Q: What does vdW-DF2 give for CdHgCl2Br2 (space group P21/m) (-1.6% uniaxial strain along [010])?
A: The electron band mass is 0.34 m_e.

Q: What does PBEsol give for Hf3ZrO8 (space group C2/c, No. 15)?
A: The electron band mass is 0.87 m_e.

Q: What does r²SCAN+D3(BJ) give for AlB4N3As2 (space group Cm, No. 8)?
A: The electron band mass is 0.55 m_e.

Q: What does PBEsol give for Mg3AsH3 (space group Pm-3m, No. 221)?
A: The electron band mass is 0.25 m_e.